First-principles data

At the PBE0 level, ordered MnSe$_{0.5}$Te$_{0.5}$ (Cm) shows a highest spin magnetic moment among all atomic sites of 4.482 Bohr magnetons.
According to PET-MAD-S 1.6 (machine-learned potential), Lu$_3$O$_4$At (P4/mmm) has a lowest zone-centre optic mode frequency (negative when imaginary) of 32.75 cm^-1.